Simulation summary

Sr2Cu4AlSi3 in #115 by r2SCAN => unscreened free-carrier plasma energy ħω_p 5.46 eV, unscreened plasma energy (minimum over polarisation directions) 5.14 eV, lowest plasmon energy ħω_pl 14.14 eV, −Re(ε)/Im(ε) at a wavelength of 633 nm 0.36, solar absorptance at zero transmittance 39 %, fraction of daylight transmitted by a 10-nm-thick film 39 %
Ni2NbAl in #225 by r2SCAN => unscreened free-carrier plasma energy ħω_p 3.89 eV, lowest plasmon energy ħω_pl 16.30 eV, solar absorptance at zero transmittance 48 %, fraction of daylight transmitted by a 10-nm-thick film 24 %, interband ε_2 averaged over 800–2500 nm 28
Ba2CaPt4Bi3 in #115 by r2SCAN+rVV10 => unscreened free-carrier plasma energy ħω_p 3.20 eV, unscreened plasma energy (minimum over polarisation directions) 2.00 eV, lowest plasmon energy ħω_pl 11.43 eV, solar absorptance at zero transmittance 50 %, fraction of daylight transmitted by a 10-nm-thick film 32 %, hyperbolic bandwidth 0.00 eV
ZrVCo4 in #216 by r2SCAN => unscreened free-carrier plasma energy ħω_p 2.99 eV, lowest plasmon energy ħω_pl 9.62 eV, −Re(ε)/Im(ε) at a wavelength of 633 nm 0.18, solar absorptance at zero transmittance 36 %, fraction of daylight transmitted by a 10-nm-thick film 18 %, interband ε_2 averaged over 800–2500 nm 61
Th2Ru6C5 in #127 by r2SCAN => unscreened free-carrier plasma energy ħω_p 2.87 eV, unscreened plasma energy (minimum over polarisation directions) 2.46 eV, lowest plasmon energy ħω_pl 13.26 eV, solar absorptance at zero transmittance 46 %, fraction of daylight transmitted by a 10-nm-thick film 24 %, hyperbolic bandwidth 0.00 eV
Rh2Zn in #8 by r2SCAN => unscreened free-carrier plasma energy ħω_p 4.65 eV, unscreened plasma energy (minimum over polarisation directions) 3.13 eV, lowest plasmon energy ħω_pl 21.05 eV, −Re(ε)/Im(ε) at a wavelength of 633 nm 0.56, solar absorptance at zero transmittance 28 %, fraction of daylight transmitted by a 10-nm-thick film 16 %
Ca3PtIn5 in #189 by r2SCAN => unscreened free-carrier plasma energy ħω_p 4.01 eV, unscreened plasma energy (minimum over polarisation directions) 2.92 eV, lowest plasmon energy ħω_pl 11.78 eV, −Re(ε)/Im(ε) at a wavelength of 633 nm 0.14, solar absorptance at zero transmittance 36 %, fraction of daylight transmitted by a 10-nm-thick film 19 %
Mg2NiCu in P4/mmm by r2SCAN => unscreened free-carrier plasma energy ħω_p 6.24 eV, unscreened plasma energy (minimum over polarisation directions) 6.17 eV, lowest plasmon energy ħω_pl 13.88 eV, −Re(ε)/Im(ε) at a wavelength of 633 nm 0.51, solar absorptance at zero transmittance 26 %, fraction of daylight transmitted by a 10-nm-thick film 26 %
ZrMnSb2 in P-3m1 by r2SCAN => unscreened free-carrier plasma energy ħω_p 4.31 eV, unscreened plasma energy (minimum over polarisation directions) 4.10 eV, lowest plasmon energy ħω_pl 16.42 eV, solar absorptance at zero transmittance 50 %, fraction of daylight transmitted by a 10-nm-thick film 28 %, hyperbolic bandwidth 0.00 eV
YSc2AuN in #123 by r2SCAN => unscreened free-carrier plasma energy ħω_p 2.44 eV, unscreened plasma energy (minimum over polarisation directions) 1.95 eV, lowest plasmon energy ħω_pl 12.65 eV, solar absorptance at zero transmittance 56 %, fraction of daylight transmitted by a 10-nm-thick film 34 %, hyperbolic bandwidth 0.00 eV
dimolybdenum nitride (Mo2N) in #194 by r2SCAN => unscreened free-carrier plasma energy ħω_p 5.35 eV, unscreened plasma energy (minimum over polarisation directions) 5.18 eV, lowest plasmon energy ħω_pl 12.49 eV, solar absorptance at zero transmittance 46 %, fraction of daylight transmitted by a 10-nm-thick film 22 %, hyperbolic bandwidth 0.00 eV
HfRhPtIn in #216 by r2SCAN => unscreened free-carrier plasma energy ħω_p 5.18 eV, lowest plasmon energy ħω_pl 13.96 eV, solar absorptance at zero transmittance 45 %, fraction of daylight transmitted by a 10-nm-thick film 42 %, interband ε_2 averaged over 800–2500 nm 27
Ba3Cu2Au4 in #12 by r2SCAN => unscreened free-carrier plasma energy ħω_p 3.94 eV, unscreened plasma energy (minimum over polarisation directions) 3.09 eV, lowest plasmon energy ħω_pl 7.30 eV, −Re(ε)/Im(ε) at a wavelength of 633 nm 0.22, solar absorptance at zero transmittance 50 %, fraction of daylight transmitted by a 10-nm-thick film 41 %
Y2FeAuC in #123 by r2SCAN => unscreened free-carrier plasma energy ħω_p 3.08 eV, unscreened plasma energy (minimum over polarisation directions) 2.97 eV, lowest plasmon energy ħω_pl 13.91 eV, solar absorptance at zero transmittance 49 %, fraction of daylight transmitted by a 10-nm-thick film 26 %, hyperbolic bandwidth 0.00 eV
Ba2PdAg3Sn4 in #115 by r2SCAN => unscreened free-carrier plasma energy ħω_p 4.67 eV, unscreened plasma energy (minimum over polarisation directions) 2.35 eV, lowest plasmon energy ħω_pl 10.95 eV, −Re(ε)/Im(ε) at a wavelength of 633 nm 0.86, solar absorptance at zero transmittance 39 %, fraction of daylight transmitted by a 10-nm-thick film 48 %
PdCuGa5 in #15 by r2SCAN => unscreened free-carrier plasma energy ħω_p 4.35 eV, unscreened plasma energy (minimum over polarisation directions) 4.19 eV, lowest plasmon energy ħω_pl 13.91 eV, −Re(ε)/Im(ε) at a wavelength of 633 nm 0.53, solar absorptance at zero transmittance 27 %, fraction of daylight transmitted by a 10-nm-thick film 12 %
Hf2PtGa2 in #127 by r2SCAN => unscreened free-carrier plasma energy ħω_p 2.50 eV, unscreened plasma energy (minimum over polarisation directions) 2.15 eV, lowest plasmon energy ħω_pl 16.61 eV, solar absorptance at zero transmittance 50 %, fraction of daylight transmitted by a 10-nm-thick film 23 %, hyperbolic bandwidth 0.00 eV
La2CoRhN in P4/mmm by r2SCAN => unscreened free-carrier plasma energy ħω_p 2.82 eV, unscreened plasma energy (minimum over polarisation directions) 2.05 eV, lowest plasmon energy ħω_pl 10.97 eV, solar absorptance at zero transmittance 46 %, fraction of daylight transmitted by a 10-nm-thick film 25 %, hyperbolic bandwidth 0.00 eV
HfPd6Cu in #123 by r2SCAN => unscreened free-carrier plasma energy ħω_p 4.58 eV, unscreened plasma energy (minimum over polarisation directions) 4.24 eV, lowest plasmon energy ħω_pl 9.47 eV, solar absorptance at zero transmittance 41 %, fraction of daylight transmitted by a 10-nm-thick film 18 %, hyperbolic bandwidth 0.00 eV
Mg3Pt12Bi in P4/mmm by r2SCAN => unscreened free-carrier plasma energy ħω_p 4.02 eV, unscreened plasma energy (minimum over polarisation directions) 3.00 eV, lowest plasmon energy ħω_pl 19.51 eV, −Re(ε)/Im(ε) at a wavelength of 633 nm 0.17, solar absorptance at zero transmittance 36 %, fraction of daylight transmitted by a 10-nm-thick film 16 %
Y4Ir3Au in #123 by r2SCAN => unscreened free-carrier plasma energy ħω_p 5.29 eV, unscreened plasma energy (minimum over polarisation directions) 5.20 eV, lowest plasmon energy ħω_pl 12.28 eV, −Re(ε)/Im(ε) at a wavelength of 633 nm 0.53, solar absorptance at zero transmittance 39 %, fraction of daylight transmitted by a 10-nm-thick film 43 %
La2Fe3Co in R-3m by r2SCAN => unscreened free-carrier plasma energy ħω_p 3.56 eV, unscreened plasma energy (minimum over polarisation directions) 3.50 eV, lowest plasmon energy ħω_pl 12.68 eV, −Re(ε)/Im(ε) at a wavelength of 633 nm 0.09, solar absorptance at zero transmittance 40 %, fraction of daylight transmitted by a 10-nm-thick film 20 %
ScHf4Ti in #5 by r2SCAN => unscreened free-carrier plasma energy ħω_p 2.90 eV, unscreened plasma energy (minimum over polarisation directions) 2.50 eV, lowest plasmon energy ħω_pl 7.69 eV, solar absorptance at zero transmittance 43 %, fraction of daylight transmitted by a 10-nm-thick film 18 %, hyperbolic bandwidth 0.00 eV
YNiSn3 in #107 by r2SCAN => unscreened free-carrier plasma energy ħω_p 3.89 eV, unscreened plasma energy (minimum over polarisation directions) 2.66 eV, lowest plasmon energy ħω_pl 13.62 eV, −Re(ε)/Im(ε) at a wavelength of 633 nm 0.27, solar absorptance at zero transmittance 36 %, fraction of daylight transmitted by a 10-nm-thick film 18 %